crystal; symmetry; system; functional; result
Al3InN4; P3m1; under biaxial strain of +1.6% in the (0001) plane; HSEsol; computed band gap 2.63 eV
SSbScSeTe; Cm; -; SevenNet-l3i5+D3(BJ) (machine-learned potential); formation energy -0.95 eV/atom